Simulation summary

At the B3LYP-D4/C-PCM level, the second intermediate in the aqueous cleavage of the Si-O bond of SiF3-OGe(OH)3 (a cluster model of SiGe's oxide) by HF2⁻ (3 further explicit waters, etchant at 1 mol/L, associative path; at this point: adduct) shows a Si–O distance to the leaving group of 1.878 angstrom. According to r2SCAN+rVV10//rev-vdW-DF2, the reaction SiH3SiH* → SiH3* + SiH* on Si-terminated C54-TiSi2(111) (remark: the same calculation in rev-vdW-DF2 missed its lab check; the saddle has no imaginary mode on a rigid slab) has a transition-state energy relative to the adsorbed reactant of 0.28 eV. According to PBEsol ΔSCF on r2SCAN+rVV10 geometries, a Si atom (in a molecule with no bond to the surface; bonded to O and 3 C) of intact adsorbed SiMe3(OEt) on α-cristobalite SiO2(101) with 4.9 single silanols per nm² (coverage 0.61 per nm²) (remark: not checked against measurements) has a core-level Si 2p3/2 binding-energy shift (relative to Si bonded to O and 3 C in gaseous SiMe3(OEt)) of 0.12 eV. According to ωB97M-V//ωB97X-D3(BJ), gaseous TiCpF3 (name: (cyclopentadienyl)trifluorotitanium) (remark: not checked against measurements) has a VIE of 9.95 eV, an adiabatic ionisation energy of 9.38 eV, a vertical EA of 0.54 eV, an EA_adiab of 1.37 eV and a vertical detachment energy of the anion of 2.00 eV. According to rev-vdW-DF2, the SiCl2CH3/W(110) adsorption system has a net atoms-in-molecules (AIM) charge of the adsorbate of -0.47 e, a ΔΦ upon adsorption (1 adsorbate per 1.14 nm²) of -0.47 eV and a highest harmonic wavenumber of the adsorbate of 3034 cm^-1. According to HSE06, interstitial Ti diffusion in boron nitride (BN) (F-43m) (path: the lowest for long-range travel, charge +2) (remark: not checked against measurements) has a diffusion energy barrier of 1.10 eV. At the ωB97M(2)//PBE0-D3(BJ) level, the gas-phase reaction Si(tBu)Cl3 → SiHCl3 + Me2C=CH2 (remark: not checked against measurements) shows an enthalpy of activation at 298 K (one step) of 346.9 kJ mol⁻¹. According to r2SCAN + Landauer transport, the bcc Mo Σ3 (111)[1-10] symmetric tilt GB with Mn at the boundary (taking the place of molybdenum atoms, 5.82 solute atoms per square nanometre) (remark: this method missed its lab check on pure metals' clean boundaries; the functionals differ widely on the added resistance; what a magnetic solute adds depends strongly on the functional; the functionals differ on the solute's moment; may not be converged) has a spin-up channel area-specific resistance of 1.67 fΩ m² and a RA_↓ of 1.89 fΩ m². At the HSE06 on r2SCAN geometries level, an O atom (of a hydroxyl; neighbours Ga at 2.04 Å (which has 5 O), In at 2.26 Å (5 O), In at 2.42 Å (6 O); H at 0.976 Å; 0.98 Å from the defect) at interstitial H (charge +1; as a hydroxyl; nearest metals Ga at 2.5 Å, In at 2.8 Å, In at 2.9 Å, In at 3.0 Å and In at 3.0 Å) in amorphous InGaZnO4 of low density (4.75 g/cm³) (remark: such values missed their lab check; a learned potential made the glass; includes a lasting rearrangement of the glass) shows a C_Q(¹⁷O) of -5.44 MHz and an electric field gradient asymmetry parameter of 0.47. According to r2SCAN+rVV10, the reaction O-H* + AlMe3 → O-AlMe2* + CH4 (AlMe3 = trimethylaluminium) at a full inhibitor layer of bis(dimethylamino)dimethylsilane (bound by SiMe2(NMe2)2 + H* → SiC4H12N* + C2H7N; 1.8 per nm²) on OH-terminated amorphous Al2O3 (7.2 OH nm⁻²) (1.11 nm² of surface per supercell) (remark: one patch of a glass that a learned potential made; the slab has a lower form) has a Bader charge of the reacting O atom at the transition state of -1.57 e, a Bader charge of the reacting H atom at the transition state of 0.54 e, a Bader charge of the reacting Al atom at the transition state of 2.44 e and a Bader charge of the reacting C atom at the transition state of -0.59 e. According to RPBE on r2SCAN geometries, Ru-site Ir in amorphous Ru46W28N26 (unweighted average over sites) (remark: not checked against measurements; a learned potential made the glass; some hops end in hardly any well; only 2 sites gave a value; sites were chosen for an easy hop of the host's atom) has a migration barrier into a neighboring Ru vacancy of 0.77 eV and a vacancy-hop activation energy relative to Ru self-diffusion (migration barrier difference minus binding energy) of -0.10 eV. At the r2SCAN+rVV10 level, one HCl molecule in hydrogenated amorphous silicon, with 10% H (modelled as H12Si108) (remark: not checked against measurements; a learned potential made the glass; for the intact gas, which may also react with the glass; may be too low, as a cell with no path isn't counted) shows a median activation energy of permeability for 2 model cells (peak of the lowest-barrier path across the glass, gas-phase reference) of 2.39 eV, an E_perm incl. ZPE (top of easiest path through the glass vs. free gas, median of 2 cells) of 2.45 eV, a median diffusion activation energy ED (2 cells, maximum along the most favourable pathway through the glass, measured from the most stable site) of 2.21 eV and a ZPE-corrected diffusion barrier (highest point on the lowest-barrier path through the glass, relative to the most stable site, median of 2 cells) of 2.25 eV. According to transition-state theory on optB88-vdW//r2SCAN+rVV10, the reaction [C3H4F3S]* + MoO2Cl2 → Cl* + [C3H4F3S]MoO2Cl at a full inhibitor layer of CF3C2H4SH (bound by CF3C2H4SH + NH2* → C3H4SF3* + NH3; 3.4 per nm²), less one molecule per cell, on a-Si3N4 surface bearing 4.3 NH2 groups and 4.3 NH groups per nm² (cell footprint 1.16 nm², gas pressure set to 10 Pa) (remark: not checked against measurements; a higher saddle may lie on the way; a lower path may exist; an unconfirmed saddle; its edge-sharing tetrahedra may be unusually reactive; one patch of a glass that a learned potential made; the by-product is still bonded; the reference layer relaxed to a lower form; the slab has a lower form; with estimated vibrations) has a log10 of net reaction events per site per second at 250 °C, disregarding competing reactions of -8.3, a log10 of net reaction events per site per second at 400 °C, disregarding competing reactions of -6.7 and a log10 of net reaction events per site per second at 550 °C, disregarding competing reactions of -5.6. According to r2SCAN on r2SCAN+rVV10 geometries, one triplet O2 molecule in organosilicate glass (SiCOH) with two methyl groups to three Si (modelled as Si27C18O45H54) (remark: not checked against measurements; the glass is a bond-switching model; the search can miss sites where the gas takes an electron or reacts) has an insertion energy at the most favorable site (from the gas phase, negative when bound, median across 5 cells) of -0.07 eV. At the ωB97X-D3(BJ) level, gaseous MoO2Cl2(SMe2)⁺ (doublet, rearranged, cation of: dichloro(dimethyl sulfide)dioxomolybdenum) shows a Hirshfeld charge on Mo of 0.86 e, a minimum Hirshfeld atomic charge q(O) of -0.27 e, a highest net charge on an individual oxygen atom from Hirshfeld population analysis of -0.24 e, a minimum Hirshfeld atomic charge q(Cl) of -0.12 e, a highest net charge on an individual chlorine atom from Hirshfeld population analysis of -0.07 e and a spin population (Hirshfeld) of the molybdenum atom of 0.80. According to HSE06 (partly with r2SCAN force constants) + T-matrix and Boltzmann transport, Li on Al's site in zinc-blende AlAs (F-43m) (charge -2, no free-carrier scattering, 1e20 defects/cm³) (remark: the same calculation in r2SCAN missed its lab check on dopants that give free carriers; the change in the bonds probably reaches beyond the atoms calculated) has a lattice thermal conductivity κL at 300 K in the mass-only approximation for defect scattering of 86.5 W/(m·K).